Calculated properties

Ba$_2$CuMgV$_2$F$_{14}$ (C2/c); r²SCAN+U; occupation n_2p per F atom 5.7; normalized first moment of the occupied F 2p projected density of states about the VBM -4.74 eV
LiOH·H2O (C2/m); r²SCAN+rVV10; occupation n_2p per O atom 5.1; normalized first moment of the occupied O 2p projected density of states about the VBM -2.45 eV; occupation n_1s per H atom 0.4; normalized first moment of the occupied H 1s projected density of states about the VBM -5.65 eV
Am$_2$PN$_4$ (Pnma); DFT-r2SCAN; occupation n_2p per N atom 4.0; occupied N 2p band center relative to the Fermi level -3.39 eV
Ti$_5$MoNi$_4$ (P4/mmm); DFT-r2SCAN; occupation n_3d per Ti atom 2.9; occupied Ti 3d band center relative to the Fermi level -2.12 eV; occupation n_4d per Mo atom 5.6; occupied Mo 4d band center relative to the Fermi level -1.98 eV; occupation n_3d per Ni atom 8.8; occupied Ni 3d band center relative to the Fermi level -2.63 eV